Calculated properties

When MoTiS3Se (P3m1, No. 156) (+2.25% [11-20] uniaxial strain) is calculated with GFN1-xTB (tight binding) (remark: doubtful: it relaxed to a cell whose proportions differ from the given one's by over 8%), the density of states within about 0.2 eV of the Fermi level is 0.696 states/eV per atom, the energy relative to the unstrained cell is 3.201 meV/atom and the uniaxial stress, positive in tension is 2.449 GPa.

We ran r2SCAN on Mn3Co4Ge (I4/mmm) (-0.8% biaxial strain in the (100) plane) and found that its density of states within about 0.2 eV of the Fermi level is 0.567 states/eV per atom, its spin polarisation near the Fermi level is 86.64 %, its largest spin moment on one atom is 3.120 μB, its energy relative to the unstrained cell is 1.940 meV/atom and its mean in-plane stress, positive in tension is -3.570 GPa.

We ran r2SCAN+D3(BJ) on ordered Ba0.2Sr0.6Ca0.2O (Cm, No. 8) and found that its theoretical band gap is 3.45 eV.

We ran AFQMC on ZnMg2O3 (Immm, No. 71) and found that its cohesive energy is 4.686 eV/atom.

When L10 FeNi (P4/mmm, No. 123) (+1.5% biaxial strain in (110), no Poisson relaxation) is calculated with SevenNet-l3i5 (machine-learned potential), the lowest optical phonon at the zone centre (negative if imaginary) is 161.6 cm⁻¹.

When ScCsGeBr3Cl3 (P1, No. 1) is calculated with LC-ωPBE, the theoretical smallest direct gap is 9.184 eV.

We ran PBEsol on Al3PAsSb (C2221) (remark: doubtful) and found that its mean electron mass is 0.30 m_e.

When ErRbK2I6 (R3, No. 146) is calculated with PBEsol, the net moment is 0.30 μB/atom.

When Ca2AuIn (P4/mmm) is calculated with TPSS, the volume is 26.0 Å³/atom.

When HgPbSeTe (Cm, No. 8) is calculated with r2SCAN (remark: doubtful: the gap is so narrow that the bands may be inverted), the mean electron mass is 0.12 m_e.

When Al3P2As (P3m1) is calculated with PBEsol, the lowest optical phonon at the zone centre (negative if imaginary) is 75.05 cm⁻¹, the mean electronic relative permittivity is 8.735, the mean lattice thermal conductivity at 300 K is 46.48 W/(m K), the lattice thermal conductivity across the c axis at 300 K is 52.47 W/(m K), the lattice thermal conductivity along the c axis at 300 K is 34.52 W/(m K) and the mean lattice thermal conductivity at 300 K with a single isotope of each element is 46.48 W/(m K).

We ran PBEsol on Ca2SbH (P4/nmm, No. 129) and found that its elastic Debye temperature is 347.9 K.